Calculated properties

Calculations on the gas-phase reaction Mg(NEt2)2 → Mg(NHEt)(NEt2) + C2H4 with CCSD(T)//PBE0-D3(BJ) (remark: not checked against measurements) yield a molar enthalpy of reaction, Δ_rH_m, at 298 K of 80.8 kJ/mol.
Experiment gives Ge (Fd-3m) a defect level below the conduction band of 9.6 meV (for Sb, donor ground state) and a defect level below the conduction band of 9.6 meV (for Sb, donor, approximate). Calculations on the point defect Sb(Ge) in Ge with HSE06 + a hydrogenic model with r2SCAN's band mass (remark: an unsure finite-size correction; spin-orbit coupling matters here, and is left out; too shallow, from the light mass at Γ; this method missed its lab check) yield a donor level (0/+) above Ev of 0.76 eV and a donor level (0/+) below Ec of 0.00 eV.
Calculations on Ti vacancy diffusion in tetragonal Ti2N (P4_2/mnm, #136) (self-diffusion, chemical potentials bounded by the elemental phases or spontaneous vacancy formation, competing compounds not considered) with PBEsol on r2SCAN geometries (remark: the same calculation in r2SCAN missed its lab check; diffusion in real samples may be far faster) yield a diffusion activation energy at the equilibrium vacancy concentration under Ti-rich conditions of 6.46 eV and a diffusion activation energy at the equilibrium vacancy concentration under N-rich conditions of 4.25 eV.
With scalar-relativistic ωB97M-V, we obtain for a single gas-phase pair of neutral Mo and Os atoms (pair energy minus the sum of the isolated-atom energies, lowest state found) (remark: not checked against measurements; lacks spin-orbit coupling, which matters here) a pair interaction energy at an interatomic distance of 1.1 Å of 134.9 eV, a pair interaction energy at an interatomic distance of 1.2 Å of 80.13 eV, a pair interaction energy at an interatomic distance of 1.3 Å of 46.17 eV, a pair interaction energy at an interatomic distance of 1.4 Å of 25.43 eV, a pair interaction energy at an interatomic distance of 1.5 Å of 12.95 eV and a pair interaction energy at an interatomic distance of 1.6 Å of 5.655 eV.
With HSE06 on r2SCAN geometries, we obtain for an O vacancy (charge +1; the missing O was bonded to 3 In and 1 Zn; nearest metals In at 2.0 Å, In at 2.3 Å, Zn at 2.4 Å, In at 2.4 Å and Zn at 3.2 Å) in amorphous In-Ga-Zn-O (In:Ga:Zn = 4:1:1) (remark: not checked against measurements; a learned potential made the glass; it may ionize in a larger cell; this form is never the stable one in HSE06) a standard deviation of the complete electron paramagnetic resonance line shape from hyperfine coupling to indium, gallium and hydrogen nuclei of 302.7 mT, a root-mean-square width of the entire electron spin resonance spectrum arising from indium, gallium and hydrogen hyperfine interactions (neglecting the nucleus that broadens it most) of 50.2 mT and a spin delocalization (participation ratio, fraction of the ~170-atom cell) of 0.048.
With rev-vdW-DF2, we obtain for the reaction C2H6* → 2 CH3* on Si-terminated ZrSi2(021) (axes c < a < b) (remark: this method missed its lab check) an activation barrier relative to the adsorbed reactant of 2.15 eV and a saddle-point energy with respect to the gaseous reactant of 1.94 eV.
With PBE0-D3(BJ)//ωB97X-D3(BJ), we obtain for ion-pair production in the gas phase (e + MoCl5 → MoCl4⁺ + Cl⁻ + e) (remark: not checked against measurements) a thermodynamic threshold (T = 0 K) of 7.14 eV.
With RPBE//rev-vdW-DF2, we obtain for the reaction CH3CC* + O* → CH2CC* + OH* on Ni(111) (remark: not checked against measurements) a reaction energy with each species adsorbed separately of 0.56 eV.
With r²SCAN, we obtain for N segregant at the Ta-terminated Cu(111)/WC-type TaN(0001) coincidence interface (Cu replaced by a solute atom 0.2 Å from the interface, coverage one solute per 0.66 nm², 4 and 3 surface cells matched, relative rotation 30°, TaN strained -0.6% and -0.6%) (remark: not checked against measurements; an idealized interface, with no sites tried inside the TaN) a ΔE_seg from a bulk Cu interstitial site (negative = attractive) of -1.20 eV.
Calculations on vacancy-mediated Ag diffusion in tetragonal MoSi2 (I4/mmm, #139) (on the Mo sublattice, in a pair with one Mo vacancy) with PBEsol on r2SCAN geometries (remark: not checked against measurements; an upper bound; activation energies built on it missed their lab check) yield an Em in the (001) plane of 6.37 eV and an Em (3D), upper bound of 7.50 eV.
Calculations on the Σ7 (312) twin boundary in B20 CoSi with PBEsol + Landauer transport (remark: the same calculation in r2SCAN missed its lab check on pure metals' clean boundaries; sensitive to the cell, as the crystal has few channels; its magnetic state is unsure) yield a specific resistance for spin-up electrons of 63.2 fΩ m² and a specific resistance of the spin-down channel of 63.2 fΩ m².
With rev-vdW-DF2//r2SCAN+rVV10, we obtain for bis(ethylcyclopentadienyl)ruthenium adsorbed on a full inhibitor layer of pivalic acid (bound by tBuCOOH → C5H9O2* + ½ H2; 3.4 per nm²) on bare Cu(111) (1.48 nm² cell) (remark: not checked against measurements) an E_ads of the molecule (negative = bound) of -0.49 eV.
Calculations on Mo at the Σ11 (113) symmetric tilt boundary about [1-10] in fcc Ir (dopant on Ir site, 1.17 dopant atoms/nm²) with r²SCAN (remark: the solute's site lies off the boundary plane) yield a d_min(Mo-Ir) of 2.64 Å, a Bader charge qB of the Mo impurity of 1.23 e and a normal expansion relative to the clean grain boundary of 0.00 Å.
With HSE, we obtain for diffusion of Ga-site Sn via Ga vacancies in beta-Ga2O3 (C2/m, #12) (path: the lowest for long-range travel along one line, charge -2) (remark: depends on the cell's size; not checked against measurements) a migration energy barrier of 2.91 eV, a migration volume (positive if pressure raises the barrier) of 3.6 Å3, a biaxial strain sensitivity of the activation energy for migration, (001) plane, tension positive of 44 meV/% and a strain derivative of the migration barrier for uniaxial stress along [100] (tensile strain positive) of 83 meV/%.
With ωB97M-V/SMD//B3LYP-D4, we obtain for the attack of aqueous F⁻, accompanied by NH4⁺, on SiO2 (modeled by the Si(OSiH3)F2-OSiH3 cluster) with rupture of the Si–O bond (associative reaction path, 1 M etchant as a preformed complex, 3 added explicit waters) (remark: this method missed its lab check; in ωB97M-V/SMD it lies below a neighboring minimum, so is no barrier from that side) a G_rel of the 1st TS (forming Si–F bond, 25 °C, zero at separated reactants) of 11.7 kJ/mol and a ΔG‡ of TS4 (Si–O bond scission) measured from the separated reactants at 25 °C of 25.4 kJ/mol.
With scalar-relativistic LDA, we obtain for a single gas-phase pair of neutral Ti and I atoms (pair energy minus the sum of the isolated-atom energies, lowest state found) (remark: not checked against measurements) a pair interaction energy at an interatomic distance of 0.25 Å of 11712.9 eV, a pair interaction energy at an interatomic distance of 0.3 Å of 7536.4 eV, a pair interaction energy at an interatomic distance of 0.35 Å of 5087.2 eV, a pair interaction energy at an interatomic distance of 0.4 Å of 3575.0 eV, a pair interaction energy at an interatomic distance of 0.45 Å of 2599.0 eV and a pair interaction energy at an interatomic distance of 0.5 Å of 1925.3 eV.
Calculations on Ti–N bond cleavage in Ti(OH)3-NHTi(OH)3 (a cluster model of an oxidized titanium nitride surface) by HF2⁻ in aqueous solution (pathway with the entering group first bound to the metal, at 1 M etchant with 3 more explicit waters) with ωB97M-V/SMD//B3LYP-D4 (remark: this method missed its lab check; the change with temperature is unreliable; the metal has fewer neighbors than in many solids, so may react far more easily than its film; the metal may hold too few waters; ωB97M-V's barriers on metals are below measured ones; forms with a further bridge, which can be much lower, were left out) yield a free energy of activation ΔG_act (80 °C, max. rise from reactants or any prior minimum) of 38.1 kJ/mol and a decadic logarithm of the Eyring–Polanyi rate per bond in s⁻¹ at 80 °C with etchant at 1 mol dm⁻³ of 7.2.
With r2SCAN+rVV10, we obtain for one Xe atom in organosilicate glass (SiCOH) with two methyl groups to three Si (modelled as Si27C18O45H54) (at one cell's lowest site, centred 2.69 Å from the nearest atom of the undisturbed glass, closest contact Xe to H 2.98 Å) (remark: not checked against measurements; the glass is a bond-switching model) a gas insertion energy E_ins (w.r.t. the free gas, negative for binding) of -0.21 eV and a zero-point correction to the dissolution energy of 0.01 eV.
With r2SCAN+rVV10, we obtain for a ferroelectric Pca2_1 Hf0.5Zr0.5O2(001) film sandwiched between W(110) electrodes under short-circuit conditions (8 cation planes thick, ordered alloy, at +1% biaxial strain, bcc W strained to fit the film, abrupt single-domain model, polarization counted from cubic fluorite, at the interface that the polarization points toward) (remark: not checked against measurements) an area-normalised count of contacts from film hafnium to electrode tungsten of 14.8 per nm², a length of the shortest contact between hafnium in the film and tungsten in the electrode of 2.85 Å and a mean contact distance d(Hf_film–W_electrode) of 3.30 Å.
With GGA-PBEsol, we obtain for w-GaN:Y with Y at 16.7% of cation sites ((0001) film, +3% epitaxial strain, one Ga40Y8N48 SQS supercell, single-domain state) (remark: the same calculation in r2SCAN+rVV10 missed its lab check) a d33,eff of a clamped film along the film normal of 8.33 pm/V.
Calculations on an adlayer of acac on the Al/Ir-terminated IrAl(110) surface (1.79 nm² cell, acac: acetylacetonate) with RPBE//rev-vdW-DF2 (remark: not checked against measurements) yield an average formation energy per adsorbate at a coverage of 3.9 nm⁻², relative to gas-phase CH4, H2O and H2 of 7.13 eV and an average formation energy per adsorbate at a coverage of 4.5 nm⁻², relative to gas-phase CH4, H2O and H2 of 7.46 eV.
With HISS, we obtain for a regular Si-O bond near the interface of monoclinic HfO2(001) on amorphous SiO2 (0.6 Å into the amorphous SiO2 from interface 1, total charge 0, reaction: Si-O + H2 → Si-H + H-O) (remark: one path at one site in one model; the bonds that change differ from those named; may include a change elsewhere in the stack; not checked against measurements) an energy of the final state relative to the initial state of 1.04 eV.
With r²SCAN, we obtain for interstitial H in amorphous In-Ga-Zn-O with an In:Ga:Zn atomic ratio of 1:3:6 (+1 charge state, OH with O bonded to Zn×3 (1.94/1.99/2.07 Å), d(H···O) = 1.77 Å to the next O) (remark: a learned potential made the glass; this method's wavenumbers just missed their lab check) an ω(O-H), harmonic stretch of 3216 cm⁻¹, a bond length d(O-H) of 0.991 Å and a QB(H) of 0.62 e.
With DD-PBE0, we obtain for self-trapped holes (a peroxide at charge +2) in amorphous In-Ga-Zn oxide (In:Ga:Zn = 5:1:6) (on atoms within a few Å of an O site at the top of the valence band, originally bonded to Zn at 1.96 Å, Zn at 1.98 Å, Zn at 2.00 Å, In at 2.15 Å) (remark: a learned potential made the glass; not checked against measurements, and a related check on crystals missed; a single hole may be bound too weakly; one site in one model; includes a lasting rearrangement of the glass; a lower form of another sort isn't counted) an effective correlation energy U of -1.24 eV.
Calculations on perovskite-structured BaTiO3 ((001) film clamped to the lattice of SrMoO3, space group Cm, pseudocubic axes a ≤ b) with DFT-LDA (remark: not checked against measurements) yield an average polar displacement of Ti along a of 0.031 Å, a polar displacement parallel to b averaged over titanium sites of 0.031 Å and an avg. Ti polar shift ∥ c of 0.120 Å.
With ωB97M-V//ωB97X-D3(BJ), we obtain for gaseous GaH(NH2)2 (name: diamidohydridogallium) an E(cation, optimized) − E(cation, neutral geometry) of -0.27 eV.
Calculations on RuCl2(CO)2_ads on ruthenium (0001) with optB88-vdW//rev-vdW-DF2 (remark: the same calculation in rev-vdW-DF2 missed its lab check) yield a reaction energy of formation from solid ruthenium and the gases CH4, H2O, HCl and H2 of -0.42 eV.
Calculations on Ti-substituted Pca2₁ ZrO2, 6.25% of cation sites ((001)-oriented film at 0% epitaxial strain, biaxial, one Zr30Ti2O64 special quasirandom structure, uniform switching through the t-phase) with DFT-LDA (remark: the same calculation in r2SCAN+rVV10 missed its lab check; real films switch at far lower fields) yield a forward-switching intrinsic Ec, from the steepest gradient of the energy–polarization path of 8.7 MV/cm and an Ec (intrinsic, max. path slope, backward) of 10.8 MV/cm.
With ωB97M-V//ωB97X-D3(BJ), we obtain for gaseous Hf(NEt2)2 (name: bis(diethylamido)hafnium) (remark: more diffuse functions might bind the anion more) a weight of Hf-centered 5d orbitals in the relaxed anion's excess-electron orbital of 92 %, an added-electron orbital character not attributable to occupied free-atom shells (geometry-optimized anion) of 6 % and a r_rms (added-electron orbital, anion at its optimized geometry) of 1.8 Å.
With DD-RSH-CAM, we obtain for Er on Ga's site in zinc-blende GaSb (F-43m) a sole stable charge state of 0.00 e.
With ωB97M-V//ωB97X-D3(BJ), we obtain for the gas-phase ion-pair formation e⁻ + TaO(NH2)3 → TaO(NH2)2⁺ + NH2⁻ + e⁻ (remark: not checked against measurements) a thermodynamic threshold (T = 0 K) of 10.92 eV.
With PBE0-D3(BJ), we obtain for the gas-phase reaction LaCl2(NH2) → LaCl2 + NH2 (remark: not checked against measurements) an enthalpy of bond dissociation at 298 K of 406.7 kJ/mol and a ΔS_rxn at 298 K and 1 bar of 145 J/(mol K).